Within DFT-r2SCAN, the zirconium titanium iridium antimonide ZrTiIr₂Sb₂ (Pm, monoclinic) is found to have a ratio of bulk modulus to shear modulus of 2.26, a longitudinal acoustic velocity of 5.01 km s⁻¹, a v_t of 2.65 km s⁻¹, a Debye sound velocity v_D of 2.96 km s⁻¹, a T_D of 323 K and a minimum lattice contribution to the thermal conductivity of 0.77 W/m·K. ZnRuSbO₆ (P4₂nm, tetragonal) was studied in DFT-r2SCAN, where its ratio of bulk modulus to shear modulus equals 2.43, its longitudinal acoustic velocity equals 6.93 km s⁻¹, its v_t equals 3.57 km s⁻¹, its Debye sound velocity v_D equals 4.00 km s⁻¹, its T_D equals 535 K and its minimum lattice contribution to the thermal conductivity equals 1.6 W/m·K. intermetallic Ba₃Mg₂In₇ (R3̄m, rhombohedral) was studied in DFT-r2SCAN (remark: metallic, and in good metals electrons carry most of the heat), where its ratio of bulk modulus to shear modulus equals 1.54, its longitudinal acoustic velocity equals 3.47 km s⁻¹, its v_t equals 2.04 km s⁻¹, its Debye sound velocity v_D equals 2.27 km s⁻¹, its T_D equals 218 K and its minimum lattice contribution to the thermal conductivity equals 0.44 W/m·K. the magnesium cobalt silicide Mg₂CoSi₂ (C2/m, monoclinic) was studied in DFT-r2SCAN (remark: metallic, and in good metals electrons carry most of the heat), where its ratio of bulk modulus to shear modulus equals 1.76, its longitudinal acoustic velocity equals 7.09 km s⁻¹, its v_t equals 4.03 km s⁻¹, its Debye sound velocity v_D equals 4.48 km s⁻¹, its T_D equals 535 K and its minimum lattice contribution to the thermal conductivity equals 1.4 W/m·K. Within DFT-r2SCAN, LaBO₃ (lanthanum borate) (Cmcm, orthorhombic) is found to have a ratio of bulk modulus to shear modulus of 1.97, a longitudinal acoustic velocity of 6.91 km s⁻¹, a v_t of 3.80 km s⁻¹, a Debye sound velocity v_D of 4.23 km s⁻¹, a T_D of 541 K and a minimum lattice contribution to the thermal conductivity of 1.5 W/m·K. NaFeF₃ (sodium iron trifluoride) (Pnma, orthorhombic) was studied in r²SCAN+U, where its ratio of bulk modulus to shear modulus equals 2.81, its longitudinal acoustic velocity equals 5.30 km s⁻¹, its v_t equals 2.60 km s⁻¹, its Debye sound velocity v_D equals 2.92 km s⁻¹, its T_D equals 379 K and its minimum lattice contribution to the thermal conductivity equals 1.1 W/m·K. the calcium manganese platinum oxide Ca₂MnPtO₆ (C2/m, monoclinic) was studied in r²SCAN+U, where its ratio of bulk modulus to shear modulus equals 4.04, its longitudinal acoustic velocity equals 6.16 km s⁻¹, its v_t equals 2.66 km s⁻¹, its Debye sound velocity v_D equals 3.00 km s⁻¹, its T_D equals 401 K and its minimum lattice contribution to the thermal conductivity equals 1.3 W/m·K. Within r²SCAN+rVV10, the zirconium tantalum selenide ZrTaSe₄ (C2/m, monoclinic) (remark: metallic, and in good metals electrons carry most of the heat) is found to have a ratio of bulk modulus to shear modulus of 1.43, a longitudinal acoustic velocity of 3.33 km s⁻¹, a v_t of 2.01 km s⁻¹, a Debye sound velocity v_D of 2.22 km s⁻¹, a T_D of 230 K and a minimum lattice contribution to the thermal conductivity of 0.50 W/m·K. Li₃Sc(BO₃)₂ (P2₁/c, monoclinic) was studied in DFT-r2SCAN, where its ratio of bulk modulus to shear modulus equals 1.84, its longitudinal acoustic velocity equals 8.03 km s⁻¹, its v_t equals 4.51 km s⁻¹, its Debye sound velocity v_D equals 5.02 km s⁻¹, its T_D equals 703 K and its minimum lattice contribution to the thermal conductivity equals 2.1 W/m·K. Zr3VSe6 (R-3) was studied in DFT-r2SCAN (remark: metallic, and in good metals electrons carry most of the heat), where its ratio of bulk modulus to shear modulus equals 1.33, its longitudinal acoustic velocity equals 4.51 km s⁻¹, its v_t equals 2.77 km s⁻¹, its Debye sound velocity v_D equals 3.05 km s⁻¹, its T_D equals 320 K and its minimum lattice contribution to the thermal conductivity equals 0.69 W/m·K. Within DFT-r2SCAN, the silver copper fluoride AgCu₃F₆ (C2/m, monoclinic) is found to have a ratio of bulk modulus to shear modulus of 5.15, a longitudinal acoustic velocity of 4.03 km s⁻¹, a v_t of 1.58 km s⁻¹, a Debye sound velocity v_D of 1.80 km s⁻¹, a T_D of 230 K and a minimum lattice contribution to the thermal conductivity of 0.74 W/m·K. Within DFT-r2SCAN, intermetallic Y₂RuRhAl (Imm2, orthorhombic) (remark: metallic, and in good metals electrons carry most of the heat) is found to have a ratio of bulk modulus to shear modulus of 3.03, a longitudinal acoustic velocity of 4.93 km s⁻¹, a v_t of 2.36 km s⁻¹, a Debye sound velocity v_D of 2.65 km s⁻¹, a T_D of 291 K and a minimum lattice contribution to the thermal conductivity of 0.73 W/m·K. Within DFT-r2SCAN, intermetallic La₂Ru₃Ir (R3̄m, rhombohedral) (remark: metallic, and in good metals electrons carry most of the heat) is found to have a ratio of bulk modulus to shear modulus of 11.8, a longitudinal acoustic velocity of 3.96 km s⁻¹, a v_t of 1.09 km s⁻¹, a Debye sound velocity v_D of 1.25 km s⁻¹, a T_D of 139 K and a minimum lattice contribution to the thermal conductivity of 0.48 W/m·K. the strontium titanium nitride Sr₄TiN₄ (P1̄, triclinic) was studied in DFT-r2SCAN, where its ratio of bulk modulus to shear modulus equals 2.27, its longitudinal acoustic velocity equals 5.24 km s⁻¹, its v_t equals 2.76 km s⁻¹, its Debye sound velocity v_D equals 3.09 km s⁻¹, its T_D equals 348 K and its minimum lattice contribution to the thermal conductivity equals 0.86 W/m·K. intermetallic TiPd₃Pt₄ (I4/mmm, tetragonal) was studied in DFT-r2SCAN (remark: metallic, and in good metals electrons carry most of the heat), where its ratio of bulk modulus to shear modulus equals 3.01, its longitudinal acoustic velocity equals 4.54 km s⁻¹, its v_t equals 2.18 km s⁻¹, its Debye sound velocity v_D equals 2.45 km s⁻¹, its T_D equals 296 K and its minimum lattice contribution to the thermal conductivity equals 0.81 W/m·K. intermetallic Gd₃Co₃Ga (Cmcm, orthorhombic) was studied in DFT-r2SCAN (remark: metallic, and in good metals electrons carry most of the heat), where its ratio of bulk modulus to shear modulus equals 3.43, its longitudinal acoustic velocity equals 3.48 km s⁻¹, its v_t equals 1.59 km s⁻¹, its Debye sound velocity v_D equals 1.79 km s⁻¹, its T_D equals 198 K and its minimum lattice contribution to the thermal conductivity equals 0.51 W/m·K. Within DFT-r2SCAN, Sr2Ag2TeSeF2 (P4mm) is found to have a ratio of bulk modulus to shear modulus of 2.12, a longitudinal acoustic velocity of 3.82 km s⁻¹, a v_t of 2.06 km s⁻¹, a Debye sound velocity v_D of 2.30 km s⁻¹, a T_D of 246 K and a minimum lattice contribution to the thermal conductivity of 0.57 W/m·K. Within r²SCAN+rVV10, Ga2BiSb (P-4m2) is found to have a ratio of bulk modulus to shear modulus of 1.68, a longitudinal acoustic velocity of 3.71 km s⁻¹, a v_t of 2.13 km s⁻¹, a Debye sound velocity v_D of 2.37 km s⁻¹, a T_D of 227 K and a minimum lattice contribution to the thermal conductivity of 0.46 W/m·K. Within DFT-r2SCAN, BaIrCuGa (R3m) (remark: metallic, and in good metals electrons carry most of the heat) is found to have a ratio of bulk modulus to shear modulus of 3.08, a longitudinal acoustic velocity of 3.51 km s⁻¹, a v_t of 1.67 km s⁻¹, a Debye sound velocity v_D of 1.88 km s⁻¹, a T_D of 197 K and a minimum lattice contribution to the thermal conductivity of 0.47 W/m·K. Within DFT-r2SCAN, intermetallic LaMg₃Zn₃ (P6₃/m, hexagonal) (remark: metallic, and in good metals electrons carry most of the heat) is found to have a ratio of bulk modulus to shear modulus of 5.32, a longitudinal acoustic velocity of 3.54 km s⁻¹, a v_t of 1.37 km s⁻¹, a Debye sound velocity v_D of 1.56 km s⁻¹, a T_D of 167 K and a minimum lattice contribution to the thermal conductivity of 0.45 W/m·K. Within r²SCAN+U, the nickel gallium molybdenum oxide NiGa₂MoO₆ (C2/c, monoclinic) is found to have a ratio of bulk modulus to shear modulus of 2.79, a longitudinal acoustic velocity of 6.78 km s⁻¹, a v_t of 3.34 km s⁻¹, a Debye sound velocity v_D of 3.75 km s⁻¹, a T_D of 499 K and a minimum lattice contribution to the thermal conductivity of 1.5 W/m·K. Within DFT-r2SCAN, PdSe (palladium(II) selenide) (P4₂/mbc, tetragonal) is found to have a ratio of bulk modulus to shear modulus of 4.23, a longitudinal acoustic velocity of 4.22 km s⁻¹, a v_t of 1.79 km s⁻¹, a Debye sound velocity v_D of 2.03 km s⁻¹, a T_D of 222 K and a minimum lattice contribution to the thermal conductivity of 0.59 W/m·K. intermetallic Y₅NiAu₄ (P4/mmm, tetragonal) was studied in DFT-r2SCAN (remark: metallic, and in good metals electrons carry most of the heat), where its ratio of bulk modulus to shear modulus equals 2.86, its longitudinal acoustic velocity equals 3.78 km s⁻¹, its v_t equals 1.85 km s⁻¹, its Debye sound velocity v_D equals 2.07 km s⁻¹, its T_D equals 219 K and its minimum lattice contribution to the thermal conductivity equals 0.52 W/m·K. MnMo2F12 (P-1) was studied in r²SCAN+U+rVV10, where its ratio of bulk modulus to shear modulus equals 1.58, its longitudinal acoustic velocity equals 3.12 km s⁻¹, its v_t equals 1.83 km s⁻¹, its Debye sound velocity v_D equals 2.03 km s⁻¹, its T_D equals 254 K and its minimum lattice contribution to the thermal conductivity equals 0.67 W/m·K.